First-principles data

Calculations on dissociative attachment (e + ZnH → Zn + H⁻, gas phase) with B2GP-PLYP-D3(BJ)//ωB97X-D3(BJ) (remark: not checked against measurements) yield a thermochemical threshold energy at 0 K of 0.31 eV. Calculations on the gas-phase dissociative ionization e⁻ + GeH2(NHMe2) → GeH(NHMe2)⁺ + H + 2 e⁻ with PBE0-D3(BJ)//ωB97X-D3(BJ) (remark: not checked against measurements) yield a thermochemical threshold energy at 0 K of 9.02 eV. Calculations on the gas-phase ion-pair formation e⁻ + TeEtCl → TeCl⁻ + C2H5⁺ + e⁻ with PBE0-D3(BJ)//ωB97X-D3(BJ) (remark: not checked against measurements) yield a thermochemical threshold energy at 0 K of 8.05 eV. With ωB97M-V//ωB97X-D3(BJ), we obtain for the gas-phase dissociative ionization e⁻ + Ir(NH2)2 → Ir(NH2)⁺ + NH2 + 2 e⁻ (remark: not checked against measurements) a thermochemical threshold energy at 0 K of 11.64 eV. With PBE0-D3(BJ)//ωB97X-D3(BJ), we obtain for the electron-attachment-induced fragmentation of vapor-phase SiF3Br into SiF2Br⁻ and neutral F (remark: not checked against measurements) a thermochemical threshold energy at 0 K of 3.91 eV. With r2SCAN-D4//ωB97X-D3(BJ), we obtain for the gas-phase dissociative ionization e⁻ + CoCp(CO)(NH3) → Co(CO)(NH3)⁺ + Cp + 2 e⁻ (remark: not checked against measurements; a ground state's spin is unsure) a thermochemical threshold energy at 0 K of 8.96 eV. With CCSD(T)//ωB97X-D3(BJ), we obtain for the gas-phase dissociative electron attachment e⁻ + SnMe3 → SnMe2 + CH3⁻ (remark: not checked against measurements) a thermochemical threshold energy at 0 K of 1.58 eV. With B2GP-PLYP-D3(BJ)//ωB97X-D3(BJ), we obtain for the gas-phase dissociative ionization e⁻ + iPrNH2 → CH3CHNH2 + CH3⁺ + 2 e⁻ (parent molecule: isopropylamine) (remark: this method's mean absolute error is over its lab check's limit) a thermochemical threshold energy at 0 K of 13.15 eV. With ωB97M-V//ωB97X-D3(BJ), we obtain for the gas-phase electron-impact dissociative ionization e + ZrCl3(NC4H8) → ZrCl3⁺ + NC4H8 + 2e (ligand: pyrrolidino) (remark: not checked against measurements) a thermochemical threshold energy at 0 K of 11.68 eV. With B2GP-PLYP-D3(BJ)//ωB97X-D3(BJ), we obtain for the gas-phase dissociative ionization e⁻ + BEtCl2 → BEtCl + Cl⁺ + 2 e⁻ (remark: not checked against measurements) a thermochemical threshold energy at 0 K of 18.04 eV. Calculations on the gas-phase dissociative electron attachment e⁻ + AsH2(NMe2) → AsH(NMe2)⁻ + H with PBE0-D3(BJ)//ωB97X-D3(BJ) (remark: not checked against measurements) yield a thermochemical threshold energy at 0 K of 1.90 eV. With PBE0-D3(BJ)//ωB97X-D3(BJ), we obtain for the gas-phase dissociative ionization e⁻ + ZnEt2(NCMe) → ZnEt(NCMe)⁺ + C2H5 + 2 e⁻ (NCMe: acetonitrile) (remark: not checked against measurements) a thermochemical threshold energy at 0 K of 7.48 eV. With B2GP-PLYP-D3(BJ)//ωB97X-D3(BJ), we obtain for the gas-phase dissociative electron attachment e⁻ + Ni(MeCp)F → Ni(MeCp)⁻ + F (remark: not checked against measurements; a ground state's spin is unsure) a thermochemical threshold energy at 0 K of 3.98 eV. With CCSD(T)//ωB97X-D3(BJ), we obtain for the gas-phase dissociative ionization e⁻ + ZrCl(OMe) → ZrCl⁺ + OCH3 + 2 e⁻ (remark: not checked against measurements; a ground state's spin is unsure) a thermochemical threshold energy at 0 K of 11.93 eV. With r2SCAN-D4//ωB97X-D3(BJ), we obtain for the gas-phase ion-pair formation e⁻ + C6F14 → n-C3F7⁺ + n-C3F7⁻ + e⁻ (parent molecule: perfluorohexane) (remark: not checked against measurements) a thermochemical threshold energy at 0 K of 10.70 eV. Calculations on ion-pair dissociation of gaseous CaS into Ca⁺ and S⁻ by electron impact with r2SCAN-D4//ωB97X-D3(BJ) (remark: not checked against measurements) yield a thermochemical threshold energy at 0 K of 7.64 eV. Calculations on the gas-phase ion-pair formation e⁻ + SiBrI2 → SiBrI⁺ + I⁻ + e⁻ with r2SCAN-D4//ωB97X-D3(BJ) (remark: not checked against measurements) yield a thermochemical threshold energy at 0 K of 7.47 eV. Calculations on the gas-phase dissociative ionization e⁻ + WOBr → WO + Br⁺ + 2 e⁻ with PBE0-D3(BJ)//ωB97X-D3(BJ) (remark: not checked against measurements; a ground state's spin is unsure) yield a thermochemical threshold energy at 0 K of 15.85 eV. Calculations on the gas-phase ion-pair dissociation e⁻ + HC3N → CHCC⁻ + N⁺ + e⁻ (parent molecule: cyanoacetylene) with ωB97M-V//ωB97X-D3(BJ) (remark: not checked against measurements; a ground state's spin is unsure) yield a thermochemical threshold energy at 0 K of 21.00 eV. With B2GP-PLYP-D3(BJ)//ωB97X-D3(BJ), we obtain for the gas-phase dissociative electron attachment e⁻ + Rh(EtCp)(cod) → Rh(cod)⁻ + EtCp (cod: 1,5-cyclooctadiene) (remark: not checked against measurements; a ground state's spin is unsure) a thermochemical threshold energy at 0 K of 4.05 eV. With PBE0-D3(BJ)//ωB97X-D3(BJ), we obtain for the gas-phase dissociative ionization e⁻ + Ta(OEt)5 → Ta(OEt)4 + OEt⁺ (rearranged) + 2 e⁻ (remark: not checked against measurements) a thermochemical threshold energy at 0 K of 10.68 eV. With PBE0-D3(BJ)//ωB97X-D3(BJ), we obtain for the reaction Mo(CO)2(g) + e⁻ → Mo(CO)⁻(g) + CO(g) (remark: not checked against measurements; a ground state's spin is unsure) a thermochemical threshold energy at 0 K of 1.13 eV. Calculations on the dissociative (e,2e) ionization of gas-phase TiCl2(NH2)2 to NH2⁺ and neutral TiCl2(NH2) with r2SCAN-D4//ωB97X-D3(BJ) (remark: not checked against measurements) yield a thermochemical threshold energy at 0 K of 14.60 eV. With r2SCAN-D4//ωB97X-D3(BJ), we obtain for electron attachment to an isolated Ge(SH)3 molecule with dissociation into neutral Ge(SH)2 and the SH⁻ anion (remark: not checked against measurements) a thermochemical threshold energy at 0 K of -0.76 eV. Calculations on the gas-phase DEA reaction CF2I2 + e⁻ → CFI2 + F⁻ with ωB97M-V//ωB97X-D3(BJ) (remark: not checked against measurements) yield a thermochemical threshold energy at 0 K of 1.45 eV. With CCSD(T)//ωB97X-D3(BJ), we obtain for the gas-phase dissociative ionization e⁻ + pyrrolidine → C4H8N (SMILES [CH]1CCCN1) + H⁺ + 2 e⁻ a thermochemical threshold energy at 0 K of 17.44 eV. With ωB97M-V//ωB97X-D3(BJ), we obtain for the electron-induced dipolar dissociation of gaseous WI2 into I⁻ and WI⁺ (remark: not checked against measurements) a thermochemical threshold energy at 0 K of 7.83 eV. With r2SCAN-D4//ωB97X-D3(BJ), we obtain for dissociative electron ionisation of an isolated MnI(CO) molecule giving neutral Mn(CO), I⁺ and 2 outgoing electrons (remark: not checked against measurements; includes a large, rough spin-orbit shift; a ligand is only loosely held, with no true bond) a thermochemical threshold energy at 0 K of 14.16 eV. Calculations on the gas-phase dissociative ionization e⁻ + SnH2(OH)2 → SnH(OH)2⁺ + H + 2 e⁻ with PBE0-D3(BJ)//ωB97X-D3(BJ) (remark: not checked against measurements) yield a thermochemical threshold energy at 0 K of 10.61 eV. Calculations on the gas-phase dissociative ionization e⁻ + SnCl3(dmae) → SnCl2(dmae)⁺ + Cl + 2 e⁻ (dmae: 2-dimethylaminoethoxo) with r2SCAN-D4//ωB97X-D3(BJ) (remark: not checked against measurements) yield a thermochemical threshold energy at 0 K of 10.14 eV. Calculations on the gas-phase dissociative ionization e⁻ + CF3CF2CH3 → CH3CFCF3 + F⁺ + 2 e⁻ (parent molecule: 1,1,1,2,2-pentafluoropropane) with PBE0-D3(BJ)//ωB97X-D3(BJ) yield a thermochemical threshold energy at 0 K of 22.32 eV. With CCSD(T)//ωB97X-D3(BJ), we obtain for the gas-phase dissociative electron attachment e⁻ + HfCpMe → HfMe + Cp⁻ (remark: not checked against measurements) a thermochemical threshold energy at 0 K of 2.53 eV.